Simulation summary

## [Hg(C$_3$H$_4$N$_2$)$_2$(H$_2$O)$_2$]²⁺(aq), distorted seesaw, singlet, ligand bound by 2 ring N, protonated at ring N ×2; ligand, in any protonation state: pyrazole
ωB97M-V/SMD//B3LYP-D4 with no outer waters results
Wiberg bond index (WBI) for Hg–N(ligand ring): 0.39